DFT results

- Ba4CeS6 (R-3c): r²SCAN+rVV10 formation energy per atom -2.4 eV atom⁻¹
- C₁₀H₈Br₄N₂Pt (Pc): r²SCAN+rVV10 effective hole mass along the crystallographic c axis 1.7 m_0, hole eff. mass (b direction) 5.2 m_0
- SrLaGe3 (Cmcm): r2SCAN occupation n_4p per Ge atom 3.0, band center ε_4p − E_F of occupied Ge states -2.94 eV
- AlVHf (Cmcm): r2SCAN PDOS(E_F) of hafnium 5d orbitals per eV per atom of Hf 0.54, PDOS(E_F) of vanadium 3d orbitals per eV per atom of V 0.89, PDOS(E_F) of aluminum 3p orbitals per eV per atom of Al 0.12
- Zn₃PI₃ (Pm): r²SCAN+rVV10 formation energy per atom -0.5 eV atom⁻¹
- C₁₂H₈Cl₂N₄Pd (P2₁/c): r²SCAN+rVV10 effective hole mass along a direction 7° from the a axis 1.6 m_0, hole effective mass at 7° from the c* axis 8.7 m_0
- CrCoN₂ (I-42d): r2SCAN electronic density of states at the Fermi level N(E_F) 0.079 per eV per atom
- Zn₄Rh₄Y₃ (Immm): r2SCAN electronic density of states at the Fermi level N(E_F) 0.42 per eV per atom
- Al₅Ti (P6₃22): r2SCAN electronic density of states at the Fermi level N(E_F) 0.40 per eV per atom
- C₆H₁₀NO₅P (P-1): HSE06 computed electronic band gap 4.8 eV
- V₂ScB₆ (P6/mmm): r2SCAN formation energy per atom -0.8 eV atom⁻¹
- W₂U₂Cs₂O₁₃ (P-1): r²SCAN shifted to the HSE06 gap photon energy hν at the 1 per micron onset of direct absorption 3.95 eV, computed absorption edge offset above E_g 0.00 eV, photon energy hν at the 10 per micron onset of direct absorption 4.42 eV, absorption coefficient at 589 nm from direct transitions 0.00 per μm, ideal PCE at 0.5 μm absorber thickness (direct transitions only) 0.0 %
- AuCoSc₂C (P4/mmm): r2SCAN Drude plasma frequency 3.23 eV, rms band velocity at the Fermi level 3.70 ×10⁵ m/s, electrical resistivity times electron MFP 19.6 ×10⁻¹⁶ Ω m², smallest principal plasma frequency 3.09 eV, plasma frequency along the direction where it is highest 3.29 eV, best-axis ρλ 19.5 ×10⁻¹⁶ Ω m²
- CuPt₂Nb (Pmmn): r2SCAN reflectivity (450 nm) 53 %, reflectivity (550 nm) 56 %, reflectivity (633 nm) 55 %, reflectivity (650 nm) 55 %
- Sn₂GaMg₄ (P1): r2SCAN occupation n_4s per Ga atom 1.6, band center ε_4s − E_F of occupied Ga states -6.20 eV, occupation n_4p per Ga atom 3.3, band center ε_4p − E_F of occupied Ga states -2.39 eV, occupation n_5s per Sn atom 1.7, band center ε_5s − E_F of occupied Sn states -7.27 eV
- KRuInH6 (P312): HSE06 computed electronic band gap 3.3 eV
- YCmV₂O₈ (I-4m2): r2SCAN CBM effective mass 1.10 m_0
- AgZnGaF6 (P-31c): r2SCAN average Bader charge of Ag 0.84 e, average Bader charge of Zn 1.52 e, average Bader charge of Ga 2.19 e, average Bader charge of F -0.76 e
- Rh₂NbMg (I4/mmm): r2SCAN imaginary dielectric function ε_2 (interband only) at 0.5 eV 36, imaginary dielectric function ε_2 (interband only) at 0.75 eV 33, imaginary dielectric function ε_2 (interband only) at 1 eV 27, imaginary dielectric function ε_2 (interband only) at 1.25 eV 27, imaginary dielectric function ε_2 (interband only) at 1.5 eV 29, imaginary dielectric function ε_2 (interband only) at 2 eV 24
- Na2SiAs2 (Ibam): HSE06 computed direct band gap 1.64 eV, computed SOC-corrected band gap 1.29 eV
- Fe3Rh4 (I4/mmm): r2SCAN bulk modulus 212 GPa
- In₄LaSr₂Ba (R-3m): r2SCAN shear modulus μ 17.5 GPa, tensile modulus 44.7 GPa, Poisson's ratio 0.28, crystal density 5.56 g/cm³, hydrostatic bulk modulus 33.4 GPa, universal elastic anisotropy (A_U) 2.3
- V6CrSi (Amm2): r2SCAN Drude plasma frequency 3.72 eV, rms band velocity at the Fermi level 2.73 ×10⁵ m/s, electrical resistivity times electron MFP 10.6 ×10⁻¹⁶ Ω m², smallest principal plasma frequency 2.81 eV, plasma frequency along the direction where it is highest 4.43 eV, best-axis ρλ 7.69 ×10⁻¹⁶ Ω m²
- Rh₃PtSe₈ (C2/m): r²SCAN+rVV10 mean atomic volume 20 Å³/atom